Calculated properties

amorphous In-Ga-Zn-O (In:Ga:Zn = 1:4:1), O atom (bonded to 1 In and 2 Ga; 3.49 Å from the defect) at an O vacancy holding one H (charge +1; as H on metal; the missing O was bonded to 1 In and 2 Ga; nearest metals Ga at 1.8 Å, Ga at 1.9 Å, In at 2.4 Å, Ga at 3.2 Å and Ga at 3.5 Å) by r²SCAN (remark: such values missed their lab check; a learned potential made the glass; the sign means little, as η is near 1) => electric quadrupole coupling constant C_Q of the O-17 nucleus -4.10 MHz, asymmetry parameter of the nuclear quadrupole interaction 1
amorphous In-Ga-Zn oxide (In:Ga:Zn = 1:3:6), O atom (bonded to 1 In and 3 Zn at 1.96 to 2.11 Å), defect-free, quenched sample 7 by HSE06 on r2SCAN geometries (remark: such values missed their lab check; a learned potential made the glass) => electric quadrupole coupling constant C_Q of the O-17 nucleus 1.20 MHz
amorphous Ga-Zn oxide (Ga:Zn = 2:1), O atom (bonded to 1 Ga and 3 Zn at 1.88 to 2.47 Å), defect-free, quenched sample 3 by HSE06 on r2SCAN geometries (remark: such values missed their lab check; a learned potential made the glass) => electric quadrupole coupling constant C_Q of the O-17 nucleus 3.46 MHz
amorphous In-Zn oxide (In:Zn = 1:2), O atom (bonded to 1 In and 3 Zn; 3.34 Å from the defect) at an O vacancy (charge 0; the missing O was bonded to 1 In and 3 Zn; nearest metals Zn at 1.5 Å, Zn at 1.7 Å, Zn at 1.8 Å, In at 2.8 Å and In at 2.9 Å) by LAK on r2SCAN geometries (remark: such values missed their lab check; a learned potential made the glass) => electric quadrupole coupling constant C_Q of the O-17 nucleus -2.02 MHz
a-InGaZnO4, O atom (bonded to 1 In, 1 Ga and 1 Zn; 3.06 Å from the defect) (the higher in coupling of 2 such) at an O vacancy holding one H (charge -1; as H on metal; the missing O was bonded to 2 In and 2 Zn; nearest metals Zn at 1.8 Å, Zn at 2.0 Å, In at 2.1 Å, In at 2.6 Å and Zn at 3.8 Å) by r²SCAN (remark: such values missed their lab check; a learned potential made the glass; it may ionize in a larger cell; metals trap two of the electrons, and in HSE06 such forms are almost never as stable as charge +1) => electric quadrupole coupling constant C_Q of the O-17 nucleus 5.13 MHz, asymmetry parameter of the nuclear quadrupole interaction 0.74
amorphous In-Ga-Zn oxide (In:Ga:Zn = 3:2:1), O atom (bonded to 1 In, 2 Ga and 1 Zn; 3.60 Å from the defect) at interstitial H (charge -1; as H on metal; nearest metals In at 1.8 Å, In at 1.9 Å, Ga at 2.9 Å, Ga at 3.0 Å and Ga at 3.1 Å) by r²SCAN (remark: such values missed their lab check; a learned potential made the glass; usually not the lowest form at this charge; includes a lasting rearrangement of the glass) => electric quadrupole coupling constant C_Q of the O-17 nucleus -1.16 MHz, asymmetry parameter of the nuclear quadrupole interaction 0.16
a-In-Zn-O (cation ratio In:Zn = 2:1), O atom (bonded to 4 In; 2.04 Å from the defect) at an O vacancy (charge +2; the missing O was bonded to 3 In; nearest metals In at 1.9 Å, In at 2.2 Å, In at 2.5 Å, In at 3.0 Å and In at 3.2 Å) by r²SCAN (remark: such values missed their lab check; a learned potential made the glass) => electric quadrupole coupling constant C_Q of the O-17 nucleus 3.02 MHz, asymmetry parameter of the nuclear quadrupole interaction 0.22
a-Ga-Zn-O (cation ratio Ga:Zn = 1:1), O atom (neighbours Ga at 1.86 Å (which has 4 O), Ga at 1.86 Å (5 O), Zn at 2.21 Å (4 O), Zn at 2.27 Å (5 O); 2.61 Å from the defect) at an O vacancy (charge +2; the missing O was bonded to 2 Ga and 1 Zn; nearest metals Zn at 1.5 Å, Ga at 2.1 Å, Ga at 2.9 Å, Zn at 3.1 Å and Ga at 3.3 Å) by LAK on r2SCAN geometries (remark: such values missed their lab check; a learned potential made the glass; includes a lasting rearrangement of the glass; the sign means little, as η is near 1) => electric quadrupole coupling constant C_Q of the O-17 nucleus 3.48 MHz, asymmetry parameter of the nuclear quadrupole interaction 0.95
a-In-Ga-O (cation ratio In:Ga = 3:1), O atom (bonded to 2 In and 1 Ga; 2.39 Å from the defect) at interstitial H (charge -1; as H on metal; nearest metals In at 1.8 Å, Ga at 2.1 Å, In at 2.7 Å, In at 2.9 Å and In at 3.3 Å) by LAK on r2SCAN geometries (remark: such values missed their lab check; a learned potential made the glass; usually not the lowest form at this charge) => electric quadrupole coupling constant C_Q of the O-17 nucleus 3.33 MHz
a-In-Ga-O (cation ratio In:Ga = 1:1), O atom (bonded to 2 In and 1 Ga; 3.36 Å from the defect) at an O vacancy (charge 0; the missing O was bonded to 3 In and 1 Ga; nearest metals In at 1.6 Å, In at 2.0 Å, Ga at 2.4 Å, In at 2.4 Å and In at 3.7 Å) by r²SCAN (remark: such values missed their lab check; a learned potential made the glass) => electric quadrupole coupling constant C_Q of the O-17 nucleus 4.92 MHz, asymmetry parameter of the nuclear quadrupole interaction 0.19
amorphous In-Ga-Zn-O (In:Ga:Zn = 3:1:2), O atom (bonded to 1 Ga and 3 Zn; 3.06 Å from the defect) at an O vacancy holding two H (charge 0; as two H on metals; the missing O was bonded to 2 In, 1 Ga and 1 Zn; nearest metals In at 2.0 Å, In at 2.2 Å, Ga at 2.3 Å, Zn at 2.8 Å and Ga at 3.3 Å) by HSE06 on r2SCAN geometries (remark: such values missed their lab check; a learned potential made the glass; includes a lasting rearrangement of the glass) => electric quadrupole coupling constant C_Q of the O-17 nucleus -2.72 MHz
a-In-Zn-O (cation ratio In:Zn = 1:5), O atom (bonded to 1 In and 2 Zn; 2.16 Å from the defect) at an O vacancy (charge +2; the missing O was bonded to 1 In and 3 Zn; nearest metals Zn at 2.0 Å, Zn at 2.2 Å, Zn at 2.5 Å, In at 2.6 Å and In at 3.3 Å) by LAK on r2SCAN geometries (remark: such values missed their lab check; a learned potential made the glass) => electric quadrupole coupling constant C_Q of the O-17 nucleus 4.95 MHz
amorphous In-Ga-Zn-O (In:Ga:Zn = 3:1:1), O atom (bonded to 4 In at 2.12 to 2.25 Å), defect-free, quenched sample 8 by r²SCAN (remark: such values missed their lab check; a learned potential made the glass; the sign means little, as η is near 1) => electric quadrupole coupling constant C_Q of the O-17 nucleus -3.31 MHz, asymmetry parameter of the nuclear quadrupole interaction 0.95
amorphous In-Ga-Zn-O (In:Ga:Zn = 2:1:2), O atom (bonded to 2 In and 1 Zn at 1.91 to 2.08 Å), defect-free, quenched sample 5 by r²SCAN (remark: such values missed their lab check; a learned potential made the glass) => electric quadrupole coupling constant C_Q of the O-17 nucleus 4.80 MHz, asymmetry parameter of the nuclear quadrupole interaction 0.23
amorphous Ga-Zn oxide (Ga:Zn = 5:1), O atom (bonded to 3 Ga; 3.00 Å from the defect) at interstitial H (charge -1; as a hydroxyl; nearest metals Ga at 2.5 Å, Zn at 2.6 Å, Ga at 2.7 Å, Zn at 2.8 Å and Ga at 3.0 Å) by r²SCAN (remark: such values missed their lab check; a learned potential made the glass; metals trap two of the electrons) => electric quadrupole coupling constant C_Q of the O-17 nucleus 5.37 MHz, asymmetry parameter of the nuclear quadrupole interaction 0.26
amorphous In-Ga-Zn-O (In:Ga:Zn = 1:1:4), O atom (bonded to 1 Ga and 3 Zn at 1.89 to 2.00 Å), defect-free, quenched sample 6 by HSE06 on r2SCAN geometries (remark: such values missed their lab check; a learned potential made the glass) => electric quadrupole coupling constant C_Q of the O-17 nucleus -2.37 MHz